DFT results

AgAuAl2Se4 (space group I-4) by DFT (LDA) (remark: doubtful: it includes the strain energy of another functional's geometry) -> energy of formation -0.49 eV per atom
Mo<sub>2</sub>V (space group P-3m1) by DFT-PBEsol -> density of states within about 0.2 eV of the Fermi level 0.563 states/eV per atom, mean Fermi velocity 6.361 10⁵ m/s, shear modulus (Hill average) 103.3 GPa, Young's modulus (Hill average) 273.1 GPa, elastic constant C11 390.5 GPa, elastic constant C12 176.5 GPa